When Li5NBr2 (Immm) is calculated with DFT (PBEsol), the lowest optical phonon at the zone centre (negative if imaginary) is 80.56 cm⁻¹.
When Sn2SiGeO8 (I-4m2) is calculated with r²SCAN+D3(BJ)-ATM, the lowest optical phonon at the zone centre (negative if imaginary) is 116.1 cm⁻¹, the mean electronic relative permittivity is 3.806 and the long-wavelength refractive index (mean over directions) is 1.951.
When LiNbOsSn (F-43m, no. 216) is calculated with rev-vdW-DF2, the lowest optical phonon at the zone centre (negative if imaginary) is 165.9 cm⁻¹.
We ran DFT (PBEsol) on NbRuSi (P-6m2, no. 187) (in the unit cell of NbRuGe) and found that its lowest optical phonon at the zone centre (negative if imaginary) is 127.5 cm⁻¹.
We ran SevenNet-l3i5 (machine-learned potential) on CaAuBi (P6_3mc, no. 186) and found that its lowest optical phonon at the zone centre (negative if imaginary) is 35.96 cm⁻¹.
We ran DFT (PBEsol) on MgHfO3 (R-3, no. 148) and found that its lowest optical phonon at the zone centre (negative if imaginary) is 128.0 cm⁻¹, its mean electronic relative permittivity is 4.016, its long-wavelength refractive index (mean over directions) is 2.004 and its birefringence (extraordinary less ordinary index) is -0.151.
We ran PET-OMAD-S (machine-learned potential) on InGa5Sb6 (R3) (-2% biaxial strain in the (0001) plane) and found that its lowest optical phonon at the zone centre (negative if imaginary) is 34.94 cm⁻¹.
We ran r²SCAN+D3(BJ) on 3R-NbS2 (+3% shear, axes [11-20] and [0001]) and found that its lowest optical phonon at the zone centre (negative if imaginary) is 217.8 cm⁻¹.
When Ir2Si (Fm-3m, no. 225) is calculated with hybrid DFT (HSE06), the lowest optical phonon at the zone centre (negative if imaginary) is 155.3 cm⁻¹.
When NaLa2FeO6 (R-3, no. 148) is calculated with DFT (r2SCAN), the lowest optical phonon at the zone centre (negative if imaginary) is 80.92 cm⁻¹.
We ran DFT (r2SCAN) on LiFeSeS (I212121) (remark: not the ground state; doubtful) and found that its lowest optical phonon at the zone centre (negative if imaginary) is 74.85 cm⁻¹.
We ran DFT (PBEsol) on Sn2Si3C3 (Pm, no. 6) (in the unit cell of Ge2Si3C3) and found that its lowest optical phonon at the zone centre (negative if imaginary) is 72.89 cm⁻¹.
When NbCu2 (Immm) (on the lattice of NbPd2) is calculated with hybrid DFT (HSE06), the lowest optical phonon at the zone centre (negative if imaginary) is 120.7 cm⁻¹.
We ran r²SCAN+rVV10 on SnMgSe2 (P6_3mc, no. 186) (uniaxially strained by +1.6% along [1-100]) and found that its lowest optical phonon at the zone centre (negative if imaginary) is 21.51 cm⁻¹.
When K2LaTlI6 (R3, no. 146) is calculated with DFT (r2SCAN), the lowest optical phonon at the zone centre (negative if imaginary) is 25.47 cm⁻¹, the mean electronic relative permittivity is 3.412, the long-wavelength refractive index (mean over directions) is 1.847 and the birefringence (extraordinary less ordinary index) is 0.005.
We ran HSE06+D3(BJ) on P2S3 (Pmn2_1, no. 31) and found that its lowest optical phonon at the zone centre (negative if imaginary) is 63.60 cm⁻¹.
We ran DFT (PBEsol) on Zn2Si2PAs3 (C2, no. 5) and found that its lowest optical phonon at the zone centre (negative if imaginary) is 77.32 cm⁻¹.
We ran hybrid DFT (HSE06) on ordered In0.25Ga0.75N (R3m, no. 160) (+0.75% shear, axes [1-100] and [11-20]) and found that its lowest optical phonon at the zone centre (negative if imaginary) is 78.80 cm⁻¹.
When Li2Hg2PSb (R3m, no. 160) is calculated with DFT (PBEsol), the lowest optical phonon at the zone centre (negative if imaginary) is 28.22 cm⁻¹.
When CaTiIr2Ge (I-4m2, no. 119) is calculated with DFT (PBEsol), the lowest optical phonon at the zone centre (negative if imaginary) is 114.7 cm⁻¹.
When YZn3Ru2 (Cmmm, no. 65) (in the unit cell of YZn3Co2) is calculated with DFT (r2SCAN), the lowest optical phonon at the zone centre (negative if imaginary) is 62.06 cm⁻¹.
When NaAgO2 (C2/c, no. 15) is calculated with DFT (PBEsol), the lowest optical phonon at the zone centre (negative if imaginary) is 109.8 cm⁻¹, the mean electronic relative permittivity is 4.755 and the long-wavelength refractive index (mean over directions) is 2.180.
When ordered Ga0.5Al0.5N (P-4m2, no. 115) (under an applied pressure of 2.5 GPa) is calculated with DFT (r2SCAN), the lowest optical phonon at the zone centre (negative if imaginary) is 158.6 cm⁻¹, the mean lattice thermal conductivity at 300 K is 122.0 W/(m K), the lattice thermal conductivity across the c axis at 300 K is 142.1 W/(m K), the lattice thermal conductivity along the c axis at 300 K is 81.75 W/(m K) and the mean lattice thermal conductivity at 300 K with a single isotope of each element is 132.4 W/(m K).
We ran hybrid DFT (HSE06) on Ba2GeS4 (P2_1/m, no. 11) and found that its lowest optical phonon at the zone centre (negative if imaginary) is 37.81 cm⁻¹.
When hexagonal Pd2Ge (P-62m, no. 189) (+1% (0001) biaxial strain) is calculated with SevenNet-l3i5 (machine-learned potential), the lowest optical phonon at the zone centre (negative if imaginary) is 37.71 cm⁻¹.
When Ca2N2S (C2/c, no. 15) is calculated with DFT (r2SCAN), the lowest optical phonon at the zone centre (negative if imaginary) is 92.53 cm⁻¹.
We ran PET-OMat-S (machine-learned potential) on VRuNiAu (Pmmm, no. 47) (in the unit cell of VRuPtAu) and found that its lowest optical phonon at the zone centre (negative if imaginary) is -114.8 cm⁻¹.
When CaMgAu2In2 (P-3m1, no. 164) (in the unit cell of SrMgAu2In2) is calculated with PET-MAD-S 1.6 (machine-learned potential), the lowest optical phonon at the zone centre (negative if imaginary) is 34.35 cm⁻¹.
When MoAg2Cu (I4/mmm, no. 139) is calculated with DFT (PBEsol), the lowest optical phonon at the zone centre (negative if imaginary) is 136.4 cm⁻¹.
When BaCaSbF (P4/nmm, no. 129) (in the unit cell of BaCaAsF) is calculated with DFT (PBEsol), the lowest optical phonon at the zone centre (negative if imaginary) is 67.51 cm⁻¹.
When ordered ScSe0.75S0.25 (Pm-3m, no. 221) is calculated with DFT (PBEsol), the lowest optical phonon at the zone centre (negative if imaginary) is 55.44 cm⁻¹.
We ran optB88-vdW on BaAg2SnTe4 (I222) and found that its lowest optical phonon at the zone centre (negative if imaginary) is 21.85 cm⁻¹.